Simulation summary

rock salt magnesium oxide, gallium replacing magnesium (GaMg), charge 0, spin 1/2, about Oh symmetry, nucleus: Mg with 6 O at 2.10 Å, 5.95 Å from the atom with the most spin, mean of 12 alike by DFT-HSE06 (remark: this charge is never the stable one; the isotropic part lacks core polarization) → A_iso(²⁵Mg) -0.98 MHz, anisotropic ²⁵Mg hyperfine coupling constant b (A∥ = a + 2b) -0.02 MHz